Computed values

Task: estimate the HSE06 on r²SCAN+rVV10 geometries result for La-doped 180° (110) domain wall (La on the Hf site) in the polar orthorhombic Pca2_1 phase of Hf<sub>0.5</sub>Zr<sub>0.5</sub>O<sub>2</sub> (with the tetragonal pattern reversed and the polar layers in register, cations ordered in planes that alternate along c, charge -1, defect at (0, 0, 0) of the non-polar parent's cell, one defect per 74 Å² of wall, wall moving with oxygen crossing the cation plane) (remark: not checked against measurements; depends on the cell's width).
Answer: barrier for the same area of wall without the defect 0.283 eV

Q: What does r²SCAN on r²SCAN+rVV10 geometries give for Ca in place of Ga at the 180° domain wall on (21-30) in wurtzite GaN (an IDB* with a kink every 2½ cells, whose step moves those kinks, charge -1, one defect per 87 Å² of wall) (remark: not checked against measurements)?
A: The barrier for the same area of wall without the defect is 1.135 eV.

Q: What does PBEsol on r²SCAN+rVV10 geometries give for Al-doped 180° (100) domain wall (Al on the Zr site) in the polar orthorhombic Pca2_1 phase of ZrO<sub>2</sub> (with the tetragonal pattern reversed and the polar layers in register, charge -1, defect at (0, 0, 0) of the non-polar parent's cell, one defect per 51 Å² of wall, wall moving with oxygen crossing the cation plane) (remark: not checked against measurements)?
A: The barrier for the same area of wall without the defect is 0.086 eV.

Q: What does r²SCAN on r²SCAN+rVV10 geometries give for K in place of Ba at the 180° domain wall on (100) in tetragonal BaTiO3 (with a and b clamped to SrTiO3, charge -1, defect at (0, 0, 0) of the non-polar parent's cell, one defect per 65 Å² of wall, wall moving held flat) (remark: not checked against measurements)?
A: The barrier for the same area of wall without the defect is 0.312 eV.

Task: estimate the r²SCAN on r²SCAN+rVV10 geometries result for a missing N atom at the 180° domain boundary on (21-30) in wurtzite-phase GaN (an IDB* broken by a kink at every 2.5 cells, which steps forward by shifting these kinks along, carrying one defect of charge +1 on every 87 Å² of wall) (remark: not checked against measurements).
Answer: barrier for the same area of wall without the defect 1.135 eV

Q: What does HSE06 on r²SCAN+rVV10 geometries give for Ta on the Ga site at the 180° domain boundary on the (21-30) plane in wurtzite GaN (an IDB* broken by a kink at every 2.5 cells, which steps forward by shifting these kinks along, carrying one defect of charge +2 on every 87 Å² of wall) (remark: not checked against measurements)?
A: The barrier for the same area of wall without the defect is 1.137 eV.

Q: What does r²SCAN on r²SCAN+rVV10 geometries give for Ta in place of Li at the 180° domain wall on (11-20) in R3c LiNbO3 (the Y wall, charge +4, defect at (0.25, 0.25, 0.25) of the non-polar parent's rhombohedral cell, one defect per 82 Å² of wall) (remark: not checked against measurements)?
A: The barrier for the same area of wall without the defect is 0.214 eV.

Q: What does HSE06 on r²SCAN+rVV10 geometries give for Al in place of Hf paired with a vacancy of O at the 180° domain wall on (010) in polar orthorhombic (Pca21) Hf0.5Zr0.5O2 (with the tetragonal pattern kept and the polar layers in register, cations ordered in planes that alternate along c, charge +1, defect at (0, 0, 0) and (0.25, -0.25, -0.25) of the non-polar parent's cell, 3-fold O site, one defect per 53 Å² of wall, wall moving with oxygen staying in its cation tetrahedron) (remark: not checked against measurements)?
A: The barrier for the same area of wall without the defect is 0.145 eV.

Q: What does HSE06 on r²SCAN+rVV10 geometries give for Sc-doped 180° (100) domain wall (Sc on the Hf site) in the polar orthorhombic Pca2_1 phase of Hf<sub>0.5</sub>Zr<sub>0.5</sub>O<sub>2</sub> (with the tetragonal pattern reversed and the polar layers in register, cations ordered in planes that alternate along c, charge -1, defect at (0, 0, 0) of the non-polar parent's cell, one defect per 51 Å² of wall, wall moving with oxygen crossing the cation plane) (remark: not checked against measurements)?
A: The barrier for the same area of wall without the defect is 0.106 eV.

Task: estimate the r²SCAN on r²SCAN+rVV10 geometries result for an Y_Hf + V_O complex at the (100)-plane 180° domain wall in Pca2₁ orthorhombic HfO<sub>2</sub> (with the tetragonal pattern reversed and the polar layers in register, charge +1, defect at (0, 0, 0) and (0.25, -0.25, 0.25) of the non-polar parent's cell, 3-fold O site, one defect per 51 Å² of wall, wall moving with oxygen crossing the cation plane) (remark: not checked against measurements).
Answer: barrier for the same area of wall without the defect 0.090 eV

Task: estimate the PBEsol on r²SCAN+rVV10 geometries result for C on the N site at the 180° domain boundary on the (10-10) plane in wurtzite AlN (zigzag wall with the IDB* structure, biaxial strain ⊥ c = +2%, q = -1, wall area 93 Å²/defect, wall planarity enforced during motion) (remark: not checked against measurements).
Answer: barrier for the same area of wall without the defect 2.288 eV

Task: estimate the HSE06 on r²SCAN+rVV10 geometries result for Zr-doped 180° (100) domain wall (Zr on the Hf site) in the polar orthorhombic Pca2_1 phase of HfO<sub>2</sub> (defect of charge 0 at (0, 0, 0) in paraelectric parent coordinates, one per 51 Å² of wall, tetragonal pattern unreversed, polar layers unshifted, oxygen staying within its cation tetrahedron as the wall advances) (remark: not checked against measurements; depends on the cell's width).
Answer: barrier for the same area of wall without the defect 0.337 eV

Q: What does r²SCAN+rVV10 give for Mg substituting for Al paired with an N vacancy at the 180° domain wall on (10-10) in wurtzite AlN (zigzag inversion domain boundary (IDB*), charge state q = +2, defect at fractional coordinates (0.333, 0.667, 0) and (0.333, 0.667, -0.5) of the non-polar parent cell, one defect per 93 Å² of wall, planar wall motion) (remark: not checked against measurements)?
A: The barrier for the same area of wall without the defect is 3.109 eV.

Task: estimate the HSE06 on r²SCAN+rVV10 geometries result for Sc in place of Hf at the 180° domain wall on (010) in polar orthorhombic (Pca21) HfO2 (with the tetragonal pattern kept and the polar layers in register, charge -1, defect at (0, 0, 0) of the non-polar parent's cell, one defect per 53 Å² of wall, wall moving with oxygen staying in its cation tetrahedron) (remark: not checked against measurements).
Answer: barrier for the same area of wall without the defect 0.254 eV

Q: What does r²SCAN on r²SCAN+rVV10 geometries give for Gd-doped 180° (100) domain wall (Gd on the Zr site) in the polar orthorhombic Pca2_1 phase of ZrO<sub>2</sub> (with the tetragonal pattern reversed and the polar layers in register, charge -1, defect at (0, 0, 0) of the non-polar parent's cell, one defect per 51 Å² of wall, wall moving with oxygen crossing the cation plane) (remark: not checked against measurements)?
A: The barrier for the same area of wall without the defect is 0.071 eV.

Task: estimate the r²SCAN on r²SCAN+rVV10 geometries result for an O vacancy at the 180° domain wall on (010) in polar orthorhombic (Pca2₁) Hf<sub>0.5</sub>Zr<sub>0.5</sub>O<sub>2</sub> (with the tetragonal pattern reversed and the polar layers in register, which is locally Pbca, cations ordered in planes that alternate along c, at +1% biaxial strain across the polar axis, charge +2, defect at (0.25, 0.25, 0.25) of the non-polar parent's cell, 4-fold O site, one defect per 53 Å² of wall, wall moving with oxygen crossing the cation plane) (remark: not checked against measurements).
Answer: barrier for the same area of wall without the defect 0.820 eV

Q: What does r²SCAN+rVV10 give for an La_Zr + V_O complex at the (100)-plane 180° domain wall in Pca2₁ orthorhombic ZrO<sub>2</sub> (with the tetragonal pattern reversed and the polar layers in register, charge +1, defect at (0, 0, 0) and (0.25, -0.25, -0.25) of the non-polar parent's cell, 3-fold O site, one defect per 51 Å² of wall, wall moving with oxygen crossing the cation plane) (remark: not checked against measurements)?
A: The barrier for the same area of wall without the defect is 0.077 eV.

Q: What does PBEsol on r²SCAN+rVV10 geometries give for W-doped 180° (010) domain wall (W on the Hf site) in the polar orthorhombic Pca2_1 phase of HfO<sub>2</sub> (tetragonal order reversed and polar layers in registry across the DW (local Pbca structure), defect charge +2, site (0, 0, 0) of the nonpolar reference cell, 1 defect/53 Å² of DW, DW propagation by O displacement across the cation plane) (remark: not checked against measurements)?
A: The barrier for the same area of wall without the defect is 0.806 eV.

Q: What does r²SCAN on r²SCAN+rVV10 geometries give for the V_O–La_Hf defect associate at the (011) wall between head-to-tail 90° domains in polar Pca2₁ HfO<sub>2</sub> (a twin that exchanges b and c, by the operation (a,c,b), charge +1, defect at (0.5, 0, 0.5) and (0.25, -0.25, 0.75) of the non-polar parent's cell, 3-fold O site, one defect per 74 Å² of wall, wall moving with oxygen staying in its cation tetrahedron) (remark: not checked against measurements)?
A: The barrier for the same area of wall without the defect is 0.064 eV.

Task: estimate the r²SCAN+rVV10 result for a missing N atom at the 180° domain boundary on (10-10) in wurtzite-phase AlN (IDB* (zigzag) domain wall, total defect charge q = +1, one per 185 Å² of wall area, no bowing or kinks during wall motion) (remark: not checked against measurements).
Answer: barrier for the same area of wall without the defect 6.034 eV

Task: estimate the r²SCAN on r²SCAN+rVV10 geometries result for Sr-doped 180° (010) domain wall (Sr on the Hf site) in the polar orthorhombic Pca2_1 phase of HfO<sub>2</sub> (tetragonal order reversed and polar layers in registry across the DW (local Pbca structure), defect charge -2, site (0, 0, 0) of the nonpolar reference cell, 1 defect/106 Å² of DW, DW propagation by O displacement across the cation plane) (remark: not checked against measurements).
Answer: barrier for the same area of wall without the defect 1.609 eV

Q: What does r²SCAN+rVV10 give for Si on the Ga site at the 180° domain boundary on the (21-30) plane in wurtzite GaN (an IDB* broken by a kink at every 2.5 cells, which steps forward by shifting these kinks along, carrying one defect of charge +1 on every 87 Å² of wall) (remark: not checked against measurements)?
A: The barrier for the same area of wall without the defect is 1.138 eV.

Task: estimate the LDA on r²SCAN+rVV10 geometries result for Gd-doped 180° (100) domain wall (Gd on the Hf site) in the polar orthorhombic Pca2_1 phase of Hf<sub>0.5</sub>Zr<sub>0.5</sub>O<sub>2</sub> (tetragonal pattern preserved, polar layers aligned, layered cation ordering alternating along c, charge state -1, defect at (0, 0, 0) in the nonpolar parent cell, one defect per 51 Å² of wall area, wall motion with O remaining inside its cation tetrahedron) (remark: not checked against measurements; depends on the cell's width).
Answer: barrier for the same area of wall without the defect 0.293 eV

Q: What does PBEsol on r²SCAN+rVV10 geometries give for a vacancy of O at the head-to-tail 90° domain wall on (101) in tetragonal PbTiO3 (charge: +2, defect position (nonpolar parent cell): (0.5, 0, 0.5), domain-wall area per defect: 89 Å²) (remark: not checked against measurements; a lower bound)?
A: The barrier for the same area of wall without the defect is 0.047 eV.